DFT results

At the r²SCAN + SOC level, n-type carriers in Li$_8$N$_2$Te (space group I4$_1$md, No. 109) shows a Seebeck coefficient at 600 K (doping 1e+18 per cm³) of -682 μV/K, a Seebeck coefficient at 600 K (doping 1e+19 per cm³) of -483 μV/K, a Seebeck coefficient at 600 K (doping 1e+20 per cm³) of -288 μV/K and a Seebeck coefficient at 600 K (doping 1e+21 per cm³) of -112 μV/K. At the HSE06 + SOC level, n-type carriers in Sc$_2$Ti$_2$O$_7$ (space group C2/m, No. 12) shows a Seebeck coefficient at 600 K (doping 1e+18 per cm³) of -807 μV/K, a Seebeck coefficient at 600 K (doping 1e+19 per cm³) of -608 μV/K, a Seebeck coefficient at 600 K (doping 1e+20 per cm³) of -410 μV/K and a Seebeck coefficient at 600 K (doping 1e+21 per cm³) of -216 μV/K.